Q: What does LAK on r²SCAN geometries give for an O atom (bonded to 3 In and 1 Ga; 3.11 Å from the defect) at an O vacancy (charge +2; the missing O was bonded to 2 In and 2 Zn; nearest metals Zn at 2.1 Å, In at 2.3 Å, In at 2.4 Å, Zn at 2.6 Å and Ga at 3.2 Å) in amorphous InGaZnO4 (a-InGaZnO4) (remark: such values missed their lab check; a learned potential made the glass)?
A: The C_Q(¹⁷O) is 2.12 MHz.